{"compound": "trigonal TiNbNi2Zn2", "space_group": "P-3m1", "system": "at 10 GPa", "method": "PBEsol", "min. optical phonon freq. at Γ (imag. as negative) [cm^-1]": 107.3}
{"compound": "trigonal HfTiSe2Te2", "space_group": "P-3m1", "system": "+0.5% uniaxial strain along [11-20]", "method": "rVV10", "min. optical phonon freq. at Γ (imag. as negative) [cm^-1]": 26.49}
{"compound": "orthorhombic MgCd3S3Te", "space_group": "Pmn2_1", "method": "r2SCAN+D4", "min. optical phonon freq. at Γ (imag. as negative) [cm^-1]": 34.79, "average electronic part of the relative permittivity": 5.403, "n∞ (orientational average)": 2.325}
{"compound": "monoclinic InGaSSe2", "space_group": "Cc", "method": "r2SCAN+D3(BJ)", "min. optical phonon freq. at Γ (imag. as negative) [cm^-1]": 50.59, "average electronic part of the relative permittivity": 6.460, "n∞ (orientational average)": 2.542}
{"compound": "SrPb3S4", "space_group": "Cmmm", "method": "PBEsol", "min. optical phonon freq. at Γ (imag. as negative) [cm^-1]": 43.86}
{"compound": "trigonal diindium selenide", "space_group": "P-3m1", "system": "-1.5% biaxial strain in the (11-20) plane", "method": "HSEsol", "min. optical phonon freq. at Γ (imag. as negative) [cm^-1]": 83.26}
{"compound": "L10 AuCu", "space_group": "P4/mmm", "method": "HSE06", "min. optical phonon freq. at Γ (imag. as negative) [cm^-1]": 135.7}
{"compound": "cubic manganese aluminum", "space_group": "Pm-3m", "system": "-1% biaxial strain in the (111) plane", "method": "SevenNet-l3i5 (machine-learned potential)", "min. optical phonon freq. at Γ (imag. as negative) [cm^-1]": 303.1}
{"compound": "CsKBiF6", "space_group": "P3m1", "method": "PBEsol", "min. optical phonon freq. at Γ (imag. as negative) [cm^-1]": -32.16}
{"compound": "monoclinic Tl4IrO4", "space_group": "C2/m", "method": "MACE-MPA-0 (machine-learned potential)", "remark": "doubtful: it relaxed to a cell whose proportions differ from the given one's by over 8%", "min. optical phonon freq. at Γ (imag. as negative) [cm^-1]": 29.43}
{"compound": "cubic HgAl2", "space_group": "Fm-3m", "method": "HSE12+SOC", "min. optical phonon freq. at Γ (imag. as negative) [cm^-1]": 209.9}
{"compound": "monoclinic SnPtS3Se", "space_group": "C2/m", "method": "PET-OMAD-S (machine-learned potential)", "min. optical phonon freq. at Γ (imag. as negative) [cm^-1]": 64.19, "lattice thermal conductivity at 300 K, averaged over x, y and z [W/m-K]": 10.29, "lattice thermal conductivity (κxx + κyy + κzz)/3 at 300 K with one isotope per element [W/m-K]": 10.53}
{"compound": "tetragonal Pb4Bi2O", "space_group": "I4/mmm", "system": "on the lattice of Ca4Bi2O", "method": "MACE-MPA-0 (machine-learned potential)", "min. optical phonon freq. at Γ (imag. as negative) [cm^-1]": -150.3}
{"compound": "Rb2SrOsO6", "space_group": "Fm-3m", "method": "PBEsol", "min. optical phonon freq. at Γ (imag. as negative) [cm^-1]": 75.33, "Δn (ne − no)": 0.000}
{"compound": "ScAuO2", "space_group": "R-3m", "method": "vdW-DF2", "min. optical phonon freq. at Γ (imag. as negative) [cm^-1]": 103.6}
{"compound": "Be4Te3Se", "space_group": "Amm2", "system": "+3% biaxial strain in the (010) plane", "method": "PET-MAD-S 1.6+D3(BJ) (machine-learned potential)", "min. optical phonon freq. at Γ (imag. as negative) [cm^-1]": 10.88}